DFT results

Within PBE, LaZnGeH [P4/nmm, #129] is found to have a density of 6.63 g/cm³, an energy above competing phases of -69 meV/atom, a cohesive energy of 3.47 eV/atom and a states at Fermi level of 0.086 per eV per atom. CsBrF2 [R-3m, #166] was studied in r2SCAN+rVV10, where its density equals 4.62 g/cm³, its energy above competing phases equals -46 meV/atom and its cohesive energy equals 2.96 eV/atom. L21 TiMnRh2 was studied in r2SCAN+rVV10, where its density equals 9.03 g/cm³, its energy above competing phases equals -46 meV/atom, its cohesive energy equals 5.76 eV/atom and its states at Fermi level equals 0.29 per eV per atom. AgSnF8 [P2/c] was studied in r2SCAN, where its density equals 4.51 g/cm³ and its cohesive energy equals 3.04 eV/atom. Within r2SCAN, NaGaS2 [I-42d, #122] is found to have a density of 2.86 g/cm³, an energy above competing phases of -50 meV/atom and a cohesive energy of 3.59 eV/atom. ordered Mg0.5Hg0.5 [P6_3/mmc, #194] was studied in r2SCAN, where its density equals 8.56 g/cm³, its energy above competing phases equals 69 meV/atom, its cohesive energy equals 1.24 eV/atom and its states at Fermi level equals 0.34 per eV per atom. In the lab, NaBF4 (Cmcm) shows a density of 2.47 g/cm³ (293.15 K). Within r2SCAN, sodium tetrafluoroborate [I4_1/a, #88] is found to have a density of 2.86 g/cm³ and a cohesive energy of 4.93 eV/atom. Rb6AuO2I [Fm-3m] was studied in r2SCAN, where its density equals 4.23 g/cm³, its energy above competing phases equals 10 meV/atom and its cohesive energy equals 2.54 eV/atom. Measurements on CsMoO2F3 (phase not stated) find a density of 4.21 g/cm³ (X-ray density, powder X-ray diffraction). CsMoO2F3 [Imma, #74] was studied in r2SCAN, where its density equals 4.11 g/cm³ and its cohesive energy equals 4.80 eV/atom. In experiments on V2O3F (rutile, P42/mnm), the density is 4.57 g/cm³ (X-ray density, X-ray cell). V2O3F [Pca2_1, #29] was studied in r2SCAN+U+rVV10, where its density equals 4.33 g/cm³ and its energy above competing phases equals 64 meV/atom. LiMnAlO4 [Imma] was studied in r2SCAN+U, where its density equals 3.91 g/cm³ and its energy above competing phases equals -31 meV/atom. Tb4N2Se3 [C2/m, #12] was studied in PBE, where its density equals 7.08 g/cm³ and its energy above competing phases equals -15 meV/atom.